Computed values

With r2SCAN, we obtain for Mg3Cd5SbN (P4mm) an E_f of -0.3 eV per atom. Calculations on BaMgSn2Te2O12 (P312) (temperature: 300) with Boltzmann equation in r2SCAN yield an isotropic average of the lattice thermal conductivity tensor at 300 K (Boltzmann transport, r2SCAN meta-GGA) of 5.07 W/m-K, a lattice thermal conductivity along the least conductive direction at 300 K (r2SCAN) of 2.54 W/m-K, a lattice thermal conductivity anisotropy κ_max/κ_min at 300 K (r2SCAN) of 2.5, a r2SCAN average phonon linewidth-to-frequency ratio at 300 K of 1.2 % and a Wigner coherence term as a fraction of the total lattice thermal conductivity at 300 K (r2SCAN, Boltzmann transport) of 4.30 %. With HSE06, we obtain for Lu4C3 (I-43d) a calculated band gap of 1.3 eV. Calculations on KIn3Se3 (Pnnm) with r2SCAN+rVV10 yield an average volume per atom of 28 Å³ per atom. With r2SCAN, for the best-conducting or the mean polarisation, we obtain for CaYTe2 (P4/mmm) an energy of the lowest-lying plasmon mode for the most conducting or the mean polarization of 1.69 eV. Calculations on ScTi2B2N2 (P63/mmc) (spin-orbit: if heavy) with phonons alone in r2SCAN, at 300 K yield a phonon contribution to the electrical resistivity at 300 K at the r2SCAN level, with any spin-orbit coupling (SOC) correction included of 33.73 μΩ cm and an electron λ_mfp (300 K, r2SCAN, any SOC correction applied) of 5.1 nm. Calculations on Ca4CoHf5Ti5TaO28 (P1) with the Bethe-Salpeter equation (on r2SCAN's bands) yield a Bethe-Salpeter binding energy Eb of the first singlet exciton of 1.992 eV, an energy spacing from the lowest singlet exciton (S1) to the first nondark one of 1778 meV and an E(S1) − E(T1) of 661.4 meV. Calculations on tungsten dinitride (P-6m2) with G0W0 from r2SCAN (with r2SCAN's spin-orbit coupling added) yield a smallest direct bandgap in single-shot GW (G₀W₀) with spin–orbit effects of 1.59 eV and a calculated G₀W₀+SOC gap difference Eg(direct) − Eg(fundamental) of 0.27 eV. With r2SCAN+rVV10, we obtain for niobium(IV) oxide (I41/a) an average volume per atom of 12 Å³ per atom. With r2SCAN, we obtain for Be2GeSiN4 (C2221) a calculated band gap of 5.0 eV. When Tl2O (hexagonal, R-3m) is measured, the formation enthalpy is -178 kJ/mol (298 K). With HSE06+D3, we obtain for dithallium oxide (P-3m1) an E_f of -0.5 eV per atom. With r2SCAN, we obtain for tungsten hemiboride (I4/mcm) a bulk modulus B0 of 348 GPa.